Computed values

Nb2V4O9 (space group P-3c1, No. 165) / r2SCAN+U / net moment: 0.00 μB per atom
BaMgCd4P4 (space group P-3m1, No. 164) / DFT-r2SCAN / net moment: 0.00 μB per atom
AlTiTaO6 (space group P42nm, No. 102) / r2SCAN+U / net moment: 0.00 μB per atom
Al4BiSb3 (space group R3m, No. 160) / DFT-r2SCAN / net moment: 0.00 μB per atom